the reaction cyclo[CH(SiH2)CHCHCHCH]* → (Cp)* + SiH2* on Ni/Si-terminated NiSi(111); harmonic transition-state theory on rev-vdW-DF2 (remark: this method missed its lab check on barriers; further bonds break past the saddle); log10 of the forward rate constant in s⁻¹ (200 °C) 9.0; log10 of the forward rate constant in s⁻¹ (300 °C) 9.8; log10 of the forward rate constant in s⁻¹ (400 °C) 10.3; log10 of the backward rate constant in s⁻¹ (300 °C, per site at unit coverages) 6.4
process e⁻ + SiH₃(OAc) → SiH₃⁻ + OAc (DEA, gas phase); r2SCAN-D4//ωB97X-D3(BJ) (remark: not checked against measurements); thermochemical threshold energy at 0 K 3.09 eV
MoPt2 in Immm, axes a < b < c; PBEsol + Boltzmann transport with electron-phonon scattering (remark: the same calculation in r2SCAN missed its lab check; the lattice has imaginary phonons at 295 K in one or more functionals); phonon-limited resistivity at 295 K (along a) 8.66 μΩ cm; phonon-limited resistivity at 295 K (along b) 16.6 μΩ cm; phonon-limited resistivity at 295 K (along c) 24.2 μΩ cm; phonon-limited resistivity at 295 K (from the conductivity's mean over directions) 13.8 μΩ cm; electron mean free path at 295 K, as ρλ over the phonon-limited resistivity 6.06 nm
amorphous In-Ga-Zn oxide (In:Ga:Zn = 1:3:2), Ga atom (with a share of the trapped electrons; neighbours O at 1.86, 1.89 and 1.90 Å; nearest metal Ga at 2.51 Å; 1.6 Å from the defect) at an O vacancy (charge 0; the missing O was bonded to 1 In and 2 Ga; nearest metals Ga at 1.5 Å, Ga at 1.6 Å, In at 2.7 Å, Zn at 3.3 Å and In at 3.5 Å); r2SCAN ΔSCF (remark: not checked against measurements; a learned potential made the glass); core-level Ga 2p binding-energy shift (relative to its element's mean in the defect-free film) -0.12 eV
N on O's site in amorphous In-Ga oxide (In:Ga = 1:2), at an O site originally bonded to Ga at 1.89 Å, Ga at 2.10 Å, In at 2.21 Å, In at 2.24 Å, Fermi level at the conduction band minimum, against ½N2 and ½O2; r2SCAN meta-GGA (remark: a learned potential made the glass; not checked against measurements, and a related check on crystals missed; one site in one model); formation energy (charge +1) 5.04 eV; formation energy (charge -1) 3.75 eV
the reaction C2H5* → CH3* + CH2* on Ni-terminated δ-Ni2Si(100) (axes b < a < c); rev-vdW-DF2; C-C distance in the transition state (breaking bond) 2.12 Å; magnitude of the transition state's imaginary frequency (rigid slab) 358 cm-1; net Bader charge on the adsorbate in the transition state -0.70 e; zero-point correction to the forward barrier -0.08 eV
wurtzite GaN with B on 16.7% of the cation sites, (0001) film at +3% biaxial strain, one quasi-random Ga40B8N48 cell, single domain; r2SCAN meta-GGA (remark: the same calculation in r2SCAN+rVV10 missed its lab check); piezoelectric constant d33,f of a clamped film (along its normal) 2.68 pm/V
gas-phase EI fragmentation pathway InF₃(CO) + e⁻ → [InF₃]⁺ + CO + 2e⁻; ωB97M-V//ωB97X-D3(BJ) (remark: not checked against measurements); thermochemical threshold energy at 0 K 13.40 eV
low-density a-InGaZnO₄ (ρ = 4.75 g/cm³), O atom (bonded to 2 Ga and 2 Zn; 3.44 Å from the defect) at an O vacancy (charge +2; the missing O was bonded to 2 In and 2 Zn; nearest metals Zn at 1.9 Å, Zn at 2.3 Å, In at 2.3 Å, In at 3.0 Å and Zn at 3.3 Å); r2SCAN meta-GGA (remark: not checked against measurements; a learned potential made the glass; the structure isn't a minimum in HSE06; includes a lasting rearrangement of the glass; without the cell's charged background, about 0.2 eV higher per unit of positive charge; with the core hole its sign may differ); initial-state O 1s binding-energy shift (relative to its element's mean in the defect-free film) 0.41 eV; initial-state O 1s binding-energy shift (relative to the same atom without the defect) -0.30 eV
free-standing 2H-WS₂ monolayer with W replacing one S atom and a neighbouring S atom missing from the same plane; r2SCAN+rVV10 (remark: not checked against measurements); binding energy (positive if they attract) (between neutral defects) 0.86 eV
the gas-phase dissociation InHCl → InCl + H; r2SCAN-D4//ωB97X-D3(BJ) (remark: not checked against measurements); bond dissociation energy at 0 K 0.92 eV
unimolecular gas-phase decomposition of Ir(C₂H₄)(CO) to Ir(C₂H₄) + CO; CCSD(T)//ωB97X-D3(BJ) (remark: not checked against measurements); bond dissociation energy at 0 K 2.26 eV
pseudomorphic Au overlayer on single-layer WS₂; r2SCAN+rVV10 (remark: this method missed its lab check on wetting); energy per atom to add monolayer 1 from the unstrained bulk metal (negative if it wets) 1.22 eV; energy per atom to add monolayer 2 from the unstrained bulk metal 0.15 eV; energy per atom to add monolayer 3 from the unstrained bulk metal -0.05 eV; change in surface energy from the first monolayer, against the bulk metal 2.25 J/m²; binding energy per atom of the first monolayer against free atoms (positive if bound) 2.59 eV
cubic CdS in F4̄3m, S-site O; HSE06 hybrid DFT; only stable charge 0.00 e
formation of Zn(OH)(OOH)(H₂O)₂ and Ga(OH)₃(H₂O) from H₂O₂ and Zn(OH)(OGa(OH)₂(H₂O))(H₂O)₂ in aqueous solution, 1 M undissociated species in pure water, implicit solvent only; ωB97M-V/C-PCM//B3LYP-D4 (remark: checked against only a few measurements); Gibbs energy of reaction at 25 °C 85.8 kJ/mol
the reaction Sc(Me-amd)* + H* → Sc* + HMe-amd* on Sc/Si-terminated ScSi(010) (axes c < a < b), HMe-amd: N,N'-dimethylacetamidine, Me-amd: N,N'-dimethylacetamidinate; harmonic transition-state theory on r2SCAN+rVV10//rev-vdW-DF2 (remark: the same calculation in rev-vdW-DF2 missed its lab check on barriers; the program warned about an electronic state); log10 of the forward rate constant in s⁻¹ (200 °C, per site at unit coverages) -17.1; log10 of the forward rate constant in s⁻¹ (300 °C, per site at unit coverages) -11.6; log10 of the forward rate constant in s⁻¹ (400 °C, per site at unit coverages) -7.8; log10 of the backward rate constant in s⁻¹ (300 °C, per site at unit coverages) 11.1